bixbyite In2O3 (Ia-3, no. 206), Cu on the In site (Cu_In), charge +1, spin 3/2, on the In site with 6 O at a mean 2.18 Å, about C1 symmetry, nucleus: Cu with 6 O at 1.99 to 2.08 Å, part of the defect and with the most spin / DD-PBE0 on HSE06 geometries (remark: not checked against measurements; the ground state is unsure) / nuclear quadrupole coupling constant e²qQ/h of ⁶³Cu: 6.05 MHz
α-Al2O3, Cu on the Al site (Cu_Al), charge +1, spin 1/2, about C1 symmetry, nucleus: Cu with 6 O at 1.86 to 1.99 Å, part of the defect and with the most spin / DD-PBE0 on HSE06 geometries (remark: not checked against measurements) / nuclear quadrupole coupling constant e²qQ/h of ⁶³Cu: -54.0 MHz
c-Si, Cu–Zn complex (Cu_i–Zn_Si), charge +1, spin 1, about C3v symmetry, nucleus: Cu with 1 Zn at 2.34 Å and 6 Si at 2.55 to 2.58 Å, part of the defect, 2.58 Å from the atom with the most spin / r²SCAN on HSE06 geometries (remark: not checked against measurements; the ground state is unsure; probably depends on the cell's size) / nuclear quadrupole coupling constant e²qQ/h of ⁶³Cu: -0.56 MHz
anatase TiO2 (I4_1/amd, no. 141), Cu on the Ti site (Cu_Ti), charge 0, spin 3/2, about C2v symmetry, nucleus: Cu with 6 O at 1.96 to 2.02 Å, part of the defect and with the most spin / PBEsol on HSE06 geometries (remark: not checked against measurements; a lower, rearranged state exists) / nuclear quadrupole coupling constant e²qQ/h of ⁶³Cu: 2.78 MHz
C (Fd-3m), Cu on C's site, charge -2, spin 1/2, about Cs symmetry, nucleus: Cu with 6 C at 1.78 to 2.49 Å, part of the defect and with the most spin / HSE (remark: not checked against measurements) / nuclear quadrupole coupling constant e²qQ/h of ⁶³Cu: -144 MHz / ηQ: 0.16
antiferrodistortive TiSrO3, Cu on the Ti site (Cu_Ti), charge -2, spin 1/2, about C1 symmetry, nucleus: Cu with 6 O at 1.98 to 2.11 Å, part of the defect and with the most spin / PBEsol on HSE06 geometries (remark: not checked against measurements; some of the distortion may be the host's own) / nuclear quadrupole coupling constant e²qQ/h of ⁶³Cu: -105 MHz